DFT results

Crystal	Case	Functional	Remark	Hole mass (harmonic mean over directions) [m_e]
HAlO2	2D slab, +1.2% uniaxial strain in its plane, at right angles to a shortest lattice vector	PBE	doubtful: the differences between the cells may be largely numerical noise or rounding	0.765